Calculated properties

| crystal | case | theory | remark | result |
|---|---|---|---|---|
| Si-Si scission by NH2O⁻(aq) (Si model cluster: SiH2F-SiH3) | 3 extra explicit H2O, [etchant] = 1 M, associative pathway | ωB97M-V/SMD//B3LYP-D4 | this method missed its lab check | electronic energy of the fourth transition state relative to the separated reactants (H transfer) -57.6 kJ/mol; electronic energy of the product complex relative to the separated reactants -206.0 kJ/mol |
| the aqueous cleavage of the Ge-N bond of GeF3-NHGe(OH)3 (a cluster model of the oxidised surface of a nitride of Ge) by OH⁻ | 3 further explicit waters, etchant at 1 mol/L, associative path | ωB97M-V/SMD//B3LYP-D4 | this method missed its lab check | electronic energy of the fourth transition state relative to the separated reactants (2 H transfers) -155.3 kJ/mol; electronic energy of the fourth intermediate relative to the separated reactants (adduct) -225.6 kJ/mol; electronic energy of the fifth transition state relative to the separated reactants (Ge-N breaks) -196.7 kJ/mol; electronic energy of the product complex relative to the separated reactants -209.7 kJ/mol |
| rupture of the Si–N linkage upon H2F3⁻ attack on Si(NH2)2(OH)–N(SiH3)2 (a molecular model of silicon nitride) in aqueous media | 3 extra explicit H2O, [etchant] = 1 M, associative pathway | ωB97M-V/SMD//B3LYP-D4 | this method missed its lab check | electronic energy of the fourth transition state relative to the separated reactants (H transfer) -109.5 kJ/mol; electronic energy of the fourth intermediate relative to the separated reactants (adduct) -110.4 kJ/mol; electronic energy of the fifth transition state relative to the separated reactants (H transfer) -95.8 kJ/mol; electronic energy of the fifth intermediate relative to the separated reactants (adduct) -114.5 kJ/mol; electronic energy of the sixth transition state relative to the separated reactants (Si-N breaks) -109.5 kJ/mol; electronic energy of the product complex relative to the separated reactants -207.8 kJ/mol |
| aqueous oxidation of the Si-B bond of SiH2(OH)-BH3⁻ (a cluster model of boron-doped silicon) by H2SO5 | 3 extra explicit H2O, preassociated etchant at 1 mol/L, multistep oxidation | ωB97M-V/SMD//B3LYP-D4 | this method missed its lab check; probably too high, as this functional overestimates saddles with a long O-O bond | electronic energy of the fourth transition state relative to the separated reactants (B-O forms, Si-B breaks, O-O breaks and 2 H transfers) 23.5 kJ/mol |